First-principles data

## trigonal WMoSe3Te [P3m1, No. 156]
rev-vdW-DF2 results
ΔHf: -0.47 eV atom⁻¹

## 21R-SiC
GGA-PBEsol results
ΔHf: -0.28 eV atom⁻¹
expt.: SiC (3C, F-43m): formation enthalpy -62.7 kJ/mol (298 K)

## tetragonal Rb2PdBr4 [P4/mmm, No. 123]
PET-OMat-S (machine-learned potential) results
ΔHf: -1.33 eV atom⁻¹

## monoclinic CoCu3 [C2/m, No. 12]
r²SCAN results
remark: doubtful: it includes the strain energy of another functional's geometry
ΔHf: 0.12 eV atom⁻¹

## Ni4CuIn5 [P4/m]
TPSS results
ΔHf: -0.09 eV atom⁻¹

## rhombohedral Li2BiNbO6 [R3, No. 146]
revPBE results
remark: doubtful: it includes the strain energy of another functional's geometry
ΔHf: -1.73 eV atom⁻¹

## monoclinic Ga2SeTe2 [C2/m, No. 12]
PBE+D3(BJ) results
ΔHf: -0.20 eV atom⁻¹

## CuAu-ordered GaAlN2 [P-4m2, No. 115]
r²SCAN results
ΔHf: -1.17 eV atom⁻¹

## cubic Laves phase MgZn2
r²SCAN results
ΔHf: -0.15 eV atom⁻¹
expt.: MgZn2 (MgZn2 type (C14), P63/mmc): formation enthalpy -32.7 kJ/mol (298 K)

## HfMoCN [R3m]
MACE-MPA-0 (machine-learned potential) results
ΔHf: -0.82 eV atom⁻¹

## hexagonal NbMoS2Se2 [P-6m2, No. 187]
GGA-PBE results
remark: doubtful: it includes the strain energy of another functional's geometry
ΔHf: -0.86 eV atom⁻¹

## Ba2LaCu2TlO7 [Pmm2]
GGA-PBE results
ΔHf: -1.88 eV atom⁻¹

## monoclinic Co4TiZrSi4 [C2/m, No. 12]
MACE-MPA-0 (machine-learned potential) results
ΔHf: -0.73 eV atom⁻¹

## rhombohedral Pd3Cu3Sn2 [R3m, No. 160]
GGA-PBE results
remark: doubtful: it includes the strain energy of another functional's geometry
ΔHf: -0.10 eV atom⁻¹

## rhombohedral CdMg3SSe3 [R3m, No. 160]
PET-OMAD-S+D3(BJ) (machine-learned potential) results
ΔHf: -1.07 eV atom⁻¹

## BaSrZr2O6 [P4/mmm]
MACE-MPA-0 (machine-learned potential) results
ΔHf: -3.37 eV atom⁻¹